DFT results

| crystal | space group | functional | result |
|---|---|---|---|
| SrMgZr3CN4 | R3m, rhombohedral | r2SCAN meta-GGA | shear modulus 128 GPa; Young's modulus 313 GPa |
| YVCo3 | P3m1, trigonal | r2SCAN meta-GGA | formation energy 0.0 eV per atom |